| Formula | Space group | Case | Functional | Computed minimum vertical band gap [eV] |
|---|---|---|---|---|
| Cs2PbCdBr6 | Pmm2 | +2.4% uniaxial strain along [010] | HSE06 | 2.628 |